Simulation summary

r2SCAN meta-GGA gives CaHf$_2$TiN$_4$ (space group Imma, #74) a Ca 3d PDOS at E$_F$ (states/eV/Ca atom) of 0.11, a Hf 5d PDOS at E$_F$ (states/eV/Hf atom) of 0.23, a Ti 3d PDOS at E$_F$ (states/eV/Ti atom) of 1.33 and a N 2p PDOS at E$_F$ (states/eV/N atom) of 0.088.
r2SCAN+U+rVV10 predicts that TlTiSnCl$_6$ (space group C2/c, #15) has an average Tl Bader charge of 0.80 e, an average Ti Bader charge of 1.92 e, an average Sn Bader charge of 1.35 e and an average Cl Bader charge of -0.68 e.